Calculated properties

Task: estimate the DFT (PBEsol) result for vacancy-compensated Ca-doped Pca2₁ HfO2, Ca on 3.12% of cation sites and vacancies on 1.56% of O sites ((001) film at +3% biaxial strain, one quasi-random Hf31CaO63 cell, uniform polarization reversal with oxygen crossing the cation planes, through Pbcm) (remark: not checked against measurements).
Answer: polarisation switching barrier 170.6 meV per formula unit, energy difference between the reversed and initial states at fixed dopant positions 0.0 meV per formula unit and Ps = ΔP/2 along the c axis 71.9 μC/cm²

Q: What does HSE06 on r2SCAN+rVV10 geometries give for the ferroelectric orthorhombic phase of HfO2 with 25% Zr on cation sites, the dopants filling neighbouring cation layers perpendicular to [100] one after another (stress-free, Hf24Zr8O64 cell, uniform polarization reversal with oxygen crossing the cation planes, through Pbcm) (remark: not checked against measurements)?
A: The polarisation switching barrier is 190.8 meV per formula unit.

Task: estimate the HSE06 on r2SCAN+rVV10 geometries result for wurtzite AlN with Ca on 16.7% of the cation sites and Hf on 16.7% of the cation sites (stress-free, one quasi-random Al32Ca8Hf8N48 cell, lowest unconstrained path found for polarization reversal in 48 formula units) (remark: not checked against measurements).
Answer: polarisation switching barrier 34.6 meV per formula unit

Task: estimate the r2SCAN+rVV10 result for HfO2 in space group Pca2₁ (No. 29) ((101) film at -2% biaxial strain, lowest unconstrained path found for polarization reversal in 32 formula units) (remark: not checked against measurements; the saddle is unconfirmed; its saddle is one of uniform reversal).
Answer: polarisation switching barrier 46.9 meV per formula unit

Q: What does r2SCAN meta-GGA give for polar orthorhombic (Pca21) Hf0.5Zr0.5O2 with Ti on 6.25% of the cation sites ((111) film at +2% biaxial strain, one quasi-random Hf15Zr15Ti2O64 cell, uniform polarization reversal with the polar and spacer layers swapping roles) (remark: not checked against measurements; another path to the same state is lower)?
A: The polarisation switching barrier is 26.6 meV per formula unit.

Task: estimate the DFT-LDA result for polar orthorhombic (Pca21) ZrO2 with Si on 6.25% of the cation sites ((001) film at -1% biaxial strain, one quasi-random Zr30Si2O64 cell, uniform polarization reversal through the tetragonal structure) (remark: not checked against measurements).
Answer: polarisation switching barrier 29.4 meV per formula unit, energy difference between the reversed and initial states at fixed dopant positions 12.9 meV per formula unit and Ps = ΔP/2 along the c axis 49.9 μC/cm²

Task: estimate the DFT-LDA result for wurtzite ZnO with Mg on 58.3% of the cation sites (stress-free, one quasi-random Mg28Zn20O48 cell, uniform polarization reversal through the layered hexagonal structure) (remark: not checked against measurements).
Answer: polarisation switching barrier 22.9 meV per formula unit and energy difference between the reversed and initial states at fixed dopant positions -0.1 meV per formula unit

Q: What does HSE06 on r2SCAN+rVV10 geometries give for vacancy-compensated Ni-doped Pca2₁ ZrO2, Ni on 6.25% of cation sites and vacancies on 3.12% of O sites (stress-free, one quasi-random Zr30Ni2O62 cell, uniform polarization reversal with the polar and spacer layers swapping roles) (remark: not checked against measurements)?
A: The polarisation switching barrier is 28.9 meV per formula unit.

Task: estimate the r2SCAN+rVV10 result for Ca/Ta co-substituted wurtzite AlN with cation-site fractions of 16.7% Ca and 8.33% Ta (stress-free, one quasi-random Al36Ca8Ta4N48 cell, uniform polarization reversal through the layered hexagonal structure) (remark: not checked against measurements).
Answer: polarisation switching barrier 205.3 meV per formula unit, energy difference between the reversed and initial states at fixed dopant positions 19.9 meV per formula unit and Ps = ΔP/2 along the c axis 122.5 μC/cm²

Task: estimate the DFT (PBEsol) result for wurtzite-structure Ga0.75Sc0.25N with 12.5% of its cation sites occupied by La (stress-free, one quasi-random Ga30Sc12La6N48 cell, uniform polarization reversal through the layered hexagonal structure) (remark: not checked against measurements).
Answer: polarisation switching barrier 204.9 meV per formula unit, energy difference between the reversed and initial states at fixed dopant positions 4.5 meV per formula unit and Ps = ΔP/2 along the c axis 108.1 μC/cm²

Task: estimate the HSE06 on r2SCAN+rVV10 geometries result for vacancy-compensated Gd-doped Pca2₁ ZrO2, Gd on 6.25% of cation sites and vacancies on 1.56% of O sites ((111) film at -2% biaxial strain, one quasi-random Zr30Gd2O63 cell, uniform polarization reversal with oxygen crossing the cation planes, through Pbcm) (remark: not checked against measurements; the polar phase is strongly distorted).
Answer: polarisation switching barrier 176.3 meV per formula unit

Q: What does r2SCAN meta-GGA give for HfO2:(Lu,Ta) in the polar Pca2₁ phase, on 6.25% and 6.25% of cation sites respectively (stress-free, one quasi-random Hf28Lu2Ta2O64 cell, uniform polarization reversal with oxygen crossing the cation planes, through Pbcm) (remark: not checked against measurements)?
A: The polarisation switching barrier is 176.0 meV per formula unit, the energy difference between the reversed and initial states at fixed dopant positions is 0.2 meV per formula unit and the Ps = ΔP/2 along the c axis is 69.2 μC/cm².

Task: estimate the DFT-LDA result for wurtzite-structure GaN with 16.7% of its cation sites occupied by Gd ((0001) film at +1% biaxial strain, one quasi-random Ga40Gd8N48 cell, uniform polarization reversal through the layered hexagonal structure) (remark: not checked against measurements).
Answer: polarisation switching barrier 410.2 meV per formula unit and energy difference between the reversed and initial states at fixed dopant positions 3.2 meV per formula unit

Q: What does r2SCAN meta-GGA give for polar orthorhombic (Pca2_1) ZrO2, Nb on 12.5% of cation sites, compensating cation vacancies on 3.12% of cation sites (stress-free, one quasi-random Zr27Nb4O64 cell, uniform polarization reversal through the tetragonal structure) (remark: not checked against measurements; the tetragonal structure is distorted)?
A: The polarisation switching barrier is 37.3 meV per formula unit, the energy difference between the reversed and initial states at fixed dopant positions is 5.0 meV per formula unit and the Ps = ΔP/2 along the c axis is 51.4 μC/cm².

Q: What does r2SCAN+rVV10 give for polar orthorhombic (Pca21) ZrO2 with Al on 6.25% of the cation sites and compensating vacancies on 1.56% of the O sites ((111) film at +2% biaxial strain, one quasi-random Zr30Al2O63 cell, lowest unconstrained path found for polarization reversal in 32 formula units) (remark: not checked against measurements; the polar phase is strongly distorted)?
A: The polarisation switching barrier is 60.4 meV per formula unit.

Q: What does DFT (PBEsol) give for wurtzite Al0.67Sc0.33N with In on 8.33% of the cation sites (stress-free, one quasi-random Al28Sc16In4N48 cell, lowest unconstrained path found for polarization reversal in 48 formula units) (remark: not checked against measurements)?
A: The polarisation switching barrier is 63.0 meV per formula unit.

Task: estimate the DFT-LDA result for polar orthorhombic (Pca21) Hf0.5Zr0.5O2 with Ce on 18.8% of the cation sites (stress-free, one quasi-random Hf13Zr13Ce6O64 cell, uniform polarization reversal through the tetragonal structure) (remark: not checked against measurements).
Answer: polarisation switching barrier 13.3 meV per formula unit, energy difference between the reversed and initial states at fixed dopant positions 2.5 meV per formula unit and Ps = ΔP/2 along the c axis 44.6 μC/cm²

Q: What does r2SCAN meta-GGA give for Hf0.5Zr0.5O2 in space group Pca2₁ (No. 29) ((111) film at +2% biaxial strain, one quasi-random Hf16Zr16O64 cell, uniform polarization reversal with oxygen crossing the cation planes, through Pbcm) (remark: not checked against measurements)?
A: The polarisation switching barrier is 178.2 meV per formula unit and the Ps = ΔP/2 along the c axis is 72.7 μC/cm².

Task: estimate the DFT-LDA result for HfO2:(Sc,Ta) in the polar Pca2₁ phase, on 12.5% and 12.5% of cation sites respectively (stress-free, one quasi-random Hf24Sc4Ta4O64 cell, lowest unconstrained path found for polarization reversal in 32 formula units) (remark: not checked against measurements).
Answer: polarisation switching barrier 53.6 meV per formula unit

Task: estimate the DFT (PBEsol) result for polar orthorhombic Hf0.5Zr0.5O2 containing Ge on 3.12% of cation sites and uncompensated V_O on 1.56% of O sites (stress-free, one quasi-random Zr16Hf15GeO63 cell, uniform polarization reversal with the polar and spacer layers swapping roles) (remark: not checked against measurements; another path to the same state is lower).
Answer: polarisation switching barrier 99.6 meV per formula unit

Task: estimate the r2SCAN meta-GGA result for polar orthorhombic (Pca21) Hf0.5Zr0.5O2 with Sm on 6.25% of the cation sites and compensating vacancies on 1.56% of the O sites (stress-free, one quasi-random Hf15Zr15Sm2O63 cell, uniform polarization reversal through the tetragonal structure) (remark: not checked against measurements; the tetragonal structure is distorted).
Answer: polarisation switching barrier 52.0 meV per formula unit, energy difference between the reversed and initial states at fixed dopant positions 26.4 meV per formula unit and Ps = ΔP/2 along the c axis 46.6 μC/cm²

Q: What does DFT (PBEsol) give for polar orthorhombic (Pca21) Hf0.5Zr0.5O2 with Ge on 6.25% of the cation sites ((001) film at +1% biaxial strain, one quasi-random Hf15Zr15Ge2O64 cell, lowest unconstrained path found for polarization reversal in 32 formula units) (remark: not checked against measurements; the path passes a structure below both polar states)?
A: The polarisation switching barrier is 4.2 meV per formula unit.

Q: What does r2SCAN+rVV10 give for wurtzite AlN with Ca on 12.5% of the cation sites and Hf on 12.5% of the cation sites (stress-free, one quasi-random Al36Ca6Hf6N48 cell, uniform polarization reversal through the layered hexagonal structure) (remark: not checked against measurements)?
A: The polarisation switching barrier is 166.0 meV per formula unit, the energy difference between the reversed and initial states at fixed dopant positions is -10.3 meV per formula unit and the Ps = ΔP/2 along the c axis is 116.2 μC/cm².

Task: estimate the HSE06 on r2SCAN+rVV10 geometries result for Zr-substituted wurtzite Al0.75Sc0.25N (cation-site fraction 6.25%) with compensating cation vacancies (cation-site fraction 2.08%) (stress-free, one quasi-random Al32Sc12Zr3N48 cell, uniform polarization reversal through the layered hexagonal structure) (remark: not checked against measurements).
Answer: polarisation switching barrier 84.9 meV per formula unit